DFT results

1. In2PbGeTe2 (space group Cm), +3% biaxial strain in the (001) plane, other dimensions held: rVV10 (remark: without LO-TO splitting) highest phonon wavenumber at q = 0 (without LO–TO splitting) 194 cm^-1
2. GaPSSe3 (space group P1), +1.5% biaxial strain in the (001) plane: r²SCAN d_max from Se to its first coordination shell 2.430 Å, strain component in the direction normal to (001) -1.569 %
3. Y2CoPtB (space group P4/mmm), -1.5% biaxial strain in the (110) plane: r²SCAN lowest zone-center optical phonon frequency (negative if imaginary) -50.05 cm^-1
4. FePdCu2 (space group P4mm), -1% uniaxial strain along [100]: r²SCAN average volume per atom 12.6 Å^3/atom